Calculated properties

monoclinic Zr3InC [C2/m]
functional: PBEsol
compression modulus: 123 GPa